Simulation summary

| crystal | symmetry | method | vib. free energy (50 K) [meV atom⁻¹] | vib. free energy (100 K) [meV atom⁻¹] | vib. free energy (200 K) [meV atom⁻¹] | vib. free energy (298 K) [meV atom⁻¹] | vib. free energy (600 K) [meV atom⁻¹] | vib. free energy (1000 K) [meV atom⁻¹] |
|---|---|---|---|---|---|---|---|---|
| BaInIO<sub>6</sub> | No. 149 | DFT (r2SCAN) | 66 | 63 | 52 | 33 | -61 | -240 |